Simulation summary

| Formula | Space group | Functional | Mean atomic volume [Å³ per atom] |
|---|---|---|---|
| trigonal Al2C3Ta | P-3m1 | MS0 | 10 |